| Crystal | Space group | System | Theory | Remark | Result |
|---|---|---|---|---|---|
| antimony telluride | - | Te primary knock-on atom (PKA), tetradymite, 3 × Sb coordination, 140-atom box at 0 K, r2SCAN+rVV10 equilibrium lattice, recoil about 3° off [112̄0] and 42° off a bond, impact parameter 0.2 Å to the Te atom 4.3 Å downstream | r2SCAN molecular dynamics | not checked against measurements; the damage lies in a narrow window, as a stronger kick left none; from the kinematics of one head-on collision with a free atom | minimum incident H ion energy to transfer the threshold displacement energy (any surviving defect) 255 eV; minimum incident He ion energy to transfer the threshold displacement energy (any surviving defect) 67.2 eV; minimum incident B ion energy to transfer the threshold displacement energy (any surviving defect) 27.5 eV; minimum incident F ion energy to transfer the threshold displacement energy (any surviving defect) 17.6 eV; minimum incident Ar ion energy to transfer the threshold displacement energy (any surviving defect) 10.9 eV; minimum incident As ion energy to transfer the threshold displacement energy (any surviving defect) 8.51 eV |
| monoclinic zirconia | - | cerium at the zirconium position | r2SCAN with HSE06 band edges | a further charge may be stable; not checked against measurements | highest stable defect charge state 0.00 e |
| wurtzite aluminum nitride | P6₃mc | vacancy–germanium complex (V_Al–Ge_Al), charge 0, spin 1, about C1 symmetry, nucleus: Ge with 4 N at 1.79 to 1.90 Å, part of the defect, 3.75 Å from the atom with the most spin | r2SCAN on HSE06 geometries | the isotropic part lacks core polarization | isotropic ⁷³Ge hyperfine constant 0.46 MHz; anisotropic ⁷³Ge hyperfine coupling constant b (A∥ = a + 2b) 0.03 MHz |
| 4H-silicon carbide | - | fluorine–silicon complex (Fᵢ–Si_C), C k-site, spin moment 1 μB at q = +2, 0 μB at q = +1, not the ground-state structure at q = +1 but a metastable one | DD-r2SCAN | one charge is never the lowest (negative U); the carrier changes its orbital on the way; from an extrapolated curve; such barriers missed their lab check, and real ones can be far lower | classical electron-capture energy barrier from the crossing of the configuration-coordinate curves, initial charge +2 1.11 eV; E_b,p (classical, CC diagram, q = +1 before capture) 0.02 eV |
| hydroxylated monoclinic HfO₂(1̄11) slab carrying 2.3 bridging and 2.3 terminal OH groups per square nanometer | - | band of the torsion of OH bonded to Hf (mixed with the bend of OH bonded to Hf; motion of the slab's own bonds; one mode per cell) at the reacting site after the step O-H* + O-Hf(OH)3* → (O)2Hf(OH)2* + H2O (earlier: HfCl4 binds at O-H and loses Cl as HCl, then H2O replaces the grafted group's Cl with OH, releasing HCl (three times)), cell covering 1.3 square nanometres | rev-vdW-DF2 | not checked against measurements; the product may have lower forms; less sure, as it couples to atoms that were held | infrared intensity I_⊥ (per cell, field perpendicular to the surface plane) 35 km/mol |
| β-silicon nitride | - | germanium–germanium complex (Ge_Si–Ge_Si), charge -1, spin 1/2, about C1 symmetry, nucleus: Si with 4 N at 1.70 to 1.75 Å, 3.15 Å from the atom with the most spin | DD-PBE0 on HSE06 geometries | this charge is never the stable one; the isotropic part lacks core polarization | A_iso(²⁹Si) -20.0 MHz; silicon-29 dipolar hyperfine coupling constant (A∥ − A_iso)/2 -1.09 MHz |
| clean GaN(101̄0) surface | - | surface N atom (bonded to 3 Ga, and to Pt of the adsorbate; level with the adsorbate-free surface's top heavy atom) beside intact adsorbed Pt(MeCp)Me3, coverage 1.01 × 10¹⁴ cm⁻² | r2SCAN on r2SCAN+rVV10 geometries | partly dissociated, with a bond stretched by over 18%; at best metastable, as a reacted form is lower | net Bader charge of the nitrogen atom in the ground state -1.52 e; q_Bader(N) with the core hole (hole charge included) -1.30 e |
| In-Ga-Zn oxide (amorphous, 1:4:1 metal atomic ratio) | - | O atom (bonded to 2 Ga and 2 Zn; 2.75 Å from the defect) at an O vacancy holding one H (charge -1; as H on metal; the missing O was bonded to 1 In, 2 Ga and 1 Zn; nearest metals Zn at 2.1 Å, In at 2.2 Å, Ga at 2.2 Å, Ga at 2.8 Å and Zn at 3.1 Å) | r²SCAN | such values missed their lab check; a learned potential made the glass; it may ionize in a larger cell; metals trap two of the electrons, and in HSE06 such forms are almost never as stable as charge +1 | ¹⁷O QCC (C_Q) 3.97 MHz; η_Q 0.33 |